DFT results

## CaInBr3 (space group Cmcm), (010) surface, 13.8 Å film
r2SCAN meta-GGA results
surface energy: 0.11 J/m2

## Sn3Co2Y3 (space group C2/m), (010) face, slab thickness = 4.3 Å
HSE06 hybrid DFT results
remark: doubtful: it includes the strain energy of another functional's geometry
surface energy: 1.46 J/m2

## NiV2Si2 (space group C2/m), (001) face, slab thickness = 15.2 Å
DFT (PBEsol) results
surface energy: 2.74 J/m2

## Sn2Pd13 (space group P-1), (010) face, slab thickness = 11.9 Å
PET-OMat-S (machine-learned potential) results
surface energy: 1.38 J/m2

## In2PtCa8 (space group C2/m), (001) face, slab thickness = 6.7 Å
SevenNet-0 (machine-learned potential) results
surface energy: 0.36 J/m2

## Ni5Fe4 (space group I4/mmm), (100) face, slab thickness = 15.0 Å
HSE06 hybrid DFT results
remark: doubtful: it includes the strain energy of another functional's geometry
surface energy: 2.08 J/m2

## Tl2ZnSiTe4 (space group I-42m), (100) surface, 8.3 Å film
HSE06 hybrid DFT results
surface energy: 0.13 J/m2

## NiPdK2H6 (space group P-3m1), (11-20) face, slab thickness = 8.4 Å
GAM results
remark: doubtful: it includes the strain energy of another functional's geometry
surface energy: 0.33 J/m2

## BiLi2RbCl6 (space group R-3), (11-20) face, slab thickness = 6.6 Å
HSE06 hybrid DFT results
remark: doubtful: it includes the strain energy of another functional's geometry
surface energy: 0.11 J/m2

## WYO4 (space group Cmmm), (010) face, slab thickness = 10.3 Å
DFT (PBEsol) results
surface energy: 0.64 J/m2

## Al2BAs3 (space group I-4m2), (100) face, slab thickness = 7.5 Å
MACE-MPA-0 (machine-learned potential) results
surface energy: 0.52 J/m2

## BiSnCuAu (space group P3m1), (11-20) face, slab thickness = 8.7 Å
DFT (PBEsol) results
surface energy: 0.72 J/m2

## TlSe-type TlS, (101) face, slab thickness = 10.2 Å
DFT (PBEsol) results
surface energy: 0.32 J/m2

## AcHO2 (space group P2_1), (100) face, slab thickness = 4.2 Å
r2SCAN meta-GGA results
surface energy: 0.55 J/m2

## Cu4Ti (space group Pnma), (001) face, slab thickness = 12.8 Å
PET-OMAD-S (machine-learned potential) results
surface energy: 2.05 J/m2

## CoPtCu (space group P4mm), (110) surface, 5.7 Å film
EAM (force field) results
surface energy: 2.33 J/m2

## Ag2CdGeS4 (space group I-42m), (100) surface, 8.4 Å film
PET-MAD-S 1.6 (machine-learned potential) results
surface energy: 0.74 J/m2

## ZnSr2PAs (space group Cmc2_1), (100) face, slab thickness = 4.2 Å
PET-OMat-S (machine-learned potential) results
surface energy: 0.71 J/m2

## SrB6 (space group Pm-3m), (110) face, slab thickness = 14.8 Å
PET-MAD-S 1.6+D3(BJ) (machine-learned potential) results
surface energy: 3.50 J/m2

## ZnCd3S3Te (space group Cm), (010) face, slab thickness = 6.2 Å
HSE06 hybrid DFT results
surface energy: 0.27 J/m2

## Zr3Pt2AuAl3 (space group P-62m), (10-10) surface, 11.8 Å film
HSE12s results
remark: doubtful: it includes the strain energy of another functional's geometry
surface energy: 2.17 J/m2

## ZnMgS2 (space group Pmc2_1), (010) face, slab thickness = 6.8 Å
HSE06 hybrid DFT results
surface energy: 0.55 J/m2

## CrNb4N5 (space group I4/m), (001) face, slab thickness = 8.6 Å
DFT (PBEsol) results
surface energy: 1.36 J/m2

## CuAgCs2O4 (space group Amm2), (010) face, slab thickness = 13.0 Å
r2SCAN+rVV10 results
remark: doubtful: it includes the strain energy of another functional's geometry
surface energy: 0.28 J/m2